Simulation summary

r2SCAN meta-GGA gives a (1 0 0) slab of triclinic CrBi17Y6O36 (space group P1) (remark: may be polar) a surface energy of 0.48 J/m².
RPBE predicts that the (0001) surface of Mg3ZrCu8 (space group P3m1) (remark: on the Mg side of (0001), O next to Mg, H to Cu) has a barrier to splitting gaseous H2O in RPBE of 0.26 eV, a barrier to splitting adsorbed H2O in RPBE of 0.67 eV and a transition-state energy for splitting H2O in RPBE of 0.26 eV.
the study of adsorption in HSE06 (starting from r²SCAN's structures) predicts that a (11-20) slab of hexagonal RuCoNb (space group P6_3/mmc) has an adsorption energy of O by HSE06 of -1.975 eV.
r2SCAN meta-GGA gives orthorhombic AlPt4Fe3 (space group Pmmm) a bulk modulus of 213 GPa.
r2SCAN meta-GGA gives cubic HfCu3Te4 (space group P-43m) a net magnetic moment of 0.00 μB per atom.
r2SCAN meta-GGA predicts that ScMn6GaSn5 (space group P-6m2) has a formation energy of -0.18 eV per atom.
r2SCAN meta-GGA predicts that tetragonal ZrTe4 (space group I4_1/a) has a formation energy of -0.56 eV per atom.
r2SCAN meta-GGA predicts that Ruddlesden–Popper TiNdNaO4 (space group P-42_1m) has a shear modulus of 50 GPa and a Young's modulus of 131 GPa.
r2SCAN meta-GGA predicts that a (1 0 0) slab of cubic Ti4ON3 (space group Pm-3m) has a surface energy of 1.40 J/m².
r2SCAN meta-GGA predicts that Ba2Rh2Pb (space group C2/c) has a density of 8.31 g/cm³, an energy above competing phases of 32 meV/atom, a cohesive energy of 3.97 eV/atom and a states at Fermi level of 0.50 per eV per atom.
r²SCANh predicts that triclinic Zn8Ge4Si4SbP15 (space group P1) has a volume of 19.8 Å³ per atom.
r²SCAN+rVV10 predicts that ThSbSe (space group P4/nmm) has an elongation of the equilibrium shape of 1, a flatness of the equilibrium shape of 1, a share of the equilibrium shape on its main form of face of 41 %, a mean surface energy of the equilibrium shape of 0.81 J/m², a formation energy of a 5 nm particle of -1.296 eV per atom and a sphericity of the equilibrium shape of 0.94.
the study of a defect (r²SCAN, against HSE06's band edges) predicts that the fluorine interstitial in orthorhombic WIn2O6 (space group P2_12_12_1) has a defect's formation energy in mid-gap, under the growth that favours it of 2.37 eV and an interstitial's formation energy in mid-gap, from its element of -0.46 eV.
GGA-PBEsol predicts that triclinic Y2Si3 (space group P-1) has a volume of 19.6 Å³ per atom.
r2SCAN meta-GGA predicts that Ti3CAs (space group Cmcm) has a formation energy of -1.03 eV per atom.
RPBE predicts that a (1 1 2) slab of tetragonal ZnMgS2 (space group P-4m2) (remark: on (112), next to Mg and S) has a barrier to splitting gaseous H2 in RPBE of 1.32 eV, a transition-state energy for splitting H2 in RPBE of 1.32 eV and an energy of H2's fragments side by side in RPBE of 1.19 eV.
r2SCAN meta-GGA predicts that anticotunnite Mg2Si has a density of 2.17 g/cm³, an energy above competing phases of 89 meV/atom, a cohesive energy of 2.81 eV/atom and a states at Fermi level of 0.12 per eV per atom. In experiments on Mg2Si (fluorite, Fm-3m), the density is 1.94 g/cm³ (293 K).
r²SCAN+U gives magnesite (MgCO3) (space group R-3c) a calculated band gap of 5.82 eV.
r2SCAN meta-GGA predicts that monoclinic In2Cu2SeS3 (space group C2) has a density of 5.02 g/cm³, an energy above competing phases of 3 meV/atom and a cohesive energy of 3.61 eV/atom.
r²SCAN+rVV10 predicts that rhombohedral Lu4Sr3O9 (space group R3) has a bulk modulus of 131 GPa.
r2SCAN meta-GGA gives the (111) surface of Sr2Ir3O8 (space group C2/m) a surface energy of 0.99 J/m².
r²SCAN+U gives a (1 2 1) slab of orthorhombic VDyO3 (space group Pnma) an adsorption energy of CO on a metal or metalloid ion of -0.86 eV.
a learned potential, on slabs that it relaxed and DFT didn't gives tetragonal TiY4N4 (space group I4/m) (face: (0 0 1)) a mean surface energy of the equilibrium shape, from slabs that a learned potential relaxed and DFT didn't of 1.41 J/m², a share of the equilibrium shape on its main form of face, from slabs that a learned potential relaxed and DFT didn't of 55 %, a flatness of the equilibrium shape, from slabs that a learned potential relaxed and DFT didn't of 1.02, an elongation of the equilibrium shape, from slabs that a learned potential relaxed and DFT didn't of 1, a sphericity of the equilibrium shape, from slabs that a learned potential relaxed and DFT didn't of 0.88 and a share of the equilibrium shape on {001}, from slabs that a learned potential relaxed and DFT didn't of 19.8 %.
r2SCAN meta-GGA predicts that monoclinic Cu3SrSb2 (space group C2/m) has a root-mean-square Fermi velocity of 5.78 10⁵ m/s, a plasma frequency along a of 2.33 eV, a plasma frequency along b of 3.91 eV and a plasma frequency along c of 3.36 eV.